Simulation summary

compound  space group  case  theory  remark  result
Y3Al  Pm-3m  -  r²SCAN+rVV10  -  density of states within about 0.2 eV of the Fermi level 1.171 states/eV per atom; mean Fermi velocity 3.154 10⁵ m/s
Ag2GaBS4  I-4  -  r²SCAN  -  volume 19 Å³/atom
Pb5S3Te2 (010) surface  R-3m, No. 166  t_film = 6.5 Å  r²SCAN  -  electron affinity 4.3 eV
Al4AgPd3Y2  P-4m2, No. 115  neutral Al vacancy defect (site 2 of 3), 30 atoms per supercell, pure elements as reference  LAK  doubtful: it includes the strain energy of another functional's geometry  formation energy 1.4 eV
K2PdSe2  C2/m  Cl substituting for Se, 1 in 14  HSE  -  calculated widest gap near the Fermi level 1.426 eV; calculated gap between filled and empty levels 0.000 eV
Ti8C3N2  C2/m, No. 12  -  r²SCAN  -  density of states within about 0.4 eV of the Fermi level 0.463 states/eV per atom
Ba2CaRuO6  I4/m  -  PBEsol+DMFT  not the ground state  largest lasting moment of a d shell in the paramagnet 1.334 μB; largest instantaneous moment of a d shell 2.050 μB
Cr6N2AsP  I-42m, No. 121  -  WC  doubtful: it includes the strain energy of another functional's geometry  formation energy -0.5 eV/atom